Crystal  Space group  Case  Functional  Highest power factor over relaxation time (300 K) [×10¹⁰ W/(m K² s)]  Highest power factor over relaxation time (600 K) [×10¹⁰ W/(m K² s)]  Highest power factor over relaxation time (900 K) [×10¹⁰ W/(m K² s)]
Ta3SBr7  Cm  electrons  HSE06 with spin–orbit coupling  9.7  12  11